r²SCAN on HSE06 geometries gives the Au_Si-Hᵢ associate in Si (charge 0, spin 1, about Cs symmetry, nucleus: Si with 3 Si at 2.33 to 2.35 Å and 1 Au at 2.48 Å, 2.48 Å from the atom with the most spin, mean of 2 alike) (remark: the ground state is unsure) a local spin population from Voronoi analysis of 0.266 electrons.
DD-PBE0 on HSE06 geometries predicts that the Cr_Si defect in 4H-SiC (#186) (4H polytype, charge +1, spin 1/2, on the hexagonal site of Si, about C1 symmetry, nucleus: Si with 4 C at 1.88 to 1.90 Å, 3.1 Å from the atom with the most spin, mean of 2 alike) has a local spin population from Voronoi analysis of 0.012 electrons.